DFT results

With DFT-PBE, we obtain for CsRbZrCl6 [F-43m] (+1.6% uniaxial strain along [110], other dimensions held) (remark: doubtful) a hole eff. mass (directional harmonic avg.) of 2.227 m0.

With DFT-PBEsol, we obtain for AgGaSeTe [Cc] (-2.4% biaxial strain in the (001) plane) (remark: doubtful: the gap is so narrow that the bands may be inverted) a hole eff. mass (directional harmonic avg.) of 0.089 m0.

With DFT (LDA), we obtain for InGaAlN3 [Cm] (remark: doubtful) a hole eff. mass (directional harmonic avg.) of 0.425 m0.

With DFT-PBEsol, we obtain for ordered Al0.25Ga0.75N [P-43m] a hole eff. mass (directional harmonic avg.) of 0.466 m0.